r2SCAN predicts that PtRbF3 (space group Pm-3m, no. 221) has a density ρ of 6.71 g/cm³, a ΔE vs. competing phases of 336 meV/atom and an energy of cohesion of 3.63 eV/atom.
r²SCAN+rVV10 predicts that NbCuS3 (space group Pnma, no. 62) has a density ρ of 4.31 g/cm³, a ΔE vs. competing phases of -18 meV/atom and an energy of cohesion of 4.92 eV/atom.
r²SCAN+rVV10 gives LiErSe2 (space group R-3m) a density ρ of 6.18 g/cm³ and a ΔE vs. competing phases of -67 meV/atom.
r2SCAN gives ScFrS2 (space group C2/c, no. 15) a density ρ of 3.72 g/cm³ and a ΔE vs. competing phases of 90 meV/atom.
PBE gives Hf2ZnBi2 (space group Immm) a density ρ of 11.53 g/cm³, a ΔE vs. competing phases of 128 meV/atom, an energy of cohesion of 3.85 eV/atom and a density of states at the Fermi level of 0.40 per eV per atom.
PBE predicts that Ga2Na2Sb2O7 (space group P-3, no. 147) has a density ρ of 4.20 g/cm³, a ΔE vs. competing phases of -3 meV/atom and an energy of cohesion of 4.31 eV/atom.
As measured, AuCs (CsCl type, Pm-3m) has a density of 7.065 g/cm³. PBE gives AuCs (space group P6_3/mmc, no. 194) a density ρ of 4.34 g/cm³, a ΔE vs. competing phases of 47 meV/atom and an energy of cohesion of 2.15 eV/atom.
r2SCAN gives V2BeN4 (space group I-4, no. 82) (no spin) a density ρ of 3.59 g/cm³ and an energy of cohesion of 5.39 eV/atom.
r²SCAN+rVV10 gives AlLi3S3 (space group C2/m, no. 12) a density ρ of 1.93 g/cm³, a ΔE vs. competing phases of 47 meV/atom and an energy of cohesion of 3.99 eV/atom.
r²SCAN+U predicts that K2Co3V2O8(OH)2 (space group C2/m) has a density ρ of 3.76 g/cm³ and a ΔE vs. competing phases of -36 meV/atom.
r2SCAN gives AlMn4Mo2Si (space group R-3m, no. 166) a density ρ of 6.91 g/cm³, an energy of cohesion of 4.15 eV/atom and a density of states at the Fermi level of 0.38 per eV per atom.
r²SCAN+rVV10 gives Sn2Rb2S3 (space group I2_13, no. 199) a density ρ of 3.41 g/cm³ and an energy of cohesion of 3.45 eV/atom.
r2SCAN gives GaAlO3 (space group R-3) a density ρ of 5.30 g/cm³, a ΔE vs. competing phases of 13 meV/atom and an energy of cohesion of 5.68 eV/atom.
PBE gives Ta4GaTe4Se4 (space group F-43m, no. 216) a density ρ of 8.45 g/cm³, a ΔE vs. competing phases of 171 meV/atom, an energy of cohesion of 4.67 eV/atom and a density of states at the Fermi level of 0.54 per eV per atom.
PBE gives ordered Na2.5Li0.5As (space group Pmmn, no. 59) a density ρ of 2.37 g/cm³, a ΔE vs. competing phases of 11 meV/atom and an energy of cohesion of 2.08 eV/atom.
r2SCAN gives Mn3Nb2Si (space group P6_3/mmc, no. 194) a density ρ of 7.67 g/cm³, a ΔE vs. competing phases of 15 meV/atom, an energy of cohesion of 4.85 eV/atom and a density of states at the Fermi level of 0.83 per eV per atom.
PBE gives ordered Cs0.5Na0.5FeO2 (space group P2_1, no. 4) a density ρ of 4.04 g/cm³, a ΔE vs. competing phases of 29 meV/atom and an energy of cohesion of 4.49 eV/atom.
r2SCAN gives Os2ZnO6 (space group P4_2/mnm, no. 136) (no spin) a density ρ of 9.35 g/cm³, an energy of cohesion of 5.08 eV/atom and a density of states at the Fermi level of 0.303 per eV per atom.
r2SCAN predicts that IrCuTeSe3 (space group P2_1, no. 4) has a density ρ of 8.57 g/cm³, an energy of cohesion of 3.73 eV/atom and a density of states at the Fermi level of 0.099 per eV per atom.
PBEsol predicts that Pb3Rb4P4S15 (space group P1, no. 1) has a density ρ of 3.66 g/cm³.
r²SCAN+U predicts that CrLiO3 (space group Pnma, no. 62) has a density ρ of 4.12 g/cm³, a ΔE vs. competing phases of 241 meV/atom and a density of states at the Fermi level of 0.27 per eV per atom.
PBE predicts that TaRe2 (space group I4/mmm) has a density ρ of 19.16 g/cm³, an energy of cohesion of 8.04 eV/atom and a density of states at the Fermi level of 0.67 per eV per atom.
r²SCAN+U predicts that Mn3Na2F12 (space group R-3, no. 148) has a density ρ of 3.43 g/cm³ and a ΔE vs. competing phases of 28 meV/atom.
r2SCAN gives LiB12C2 (space group Pm, no. 6) a density ρ of 2.30 g/cm³, a ΔE vs. competing phases of 95 meV/atom, an energy of cohesion of 6.18 eV/atom and a density of states at the Fermi level of 0.24 per eV per atom.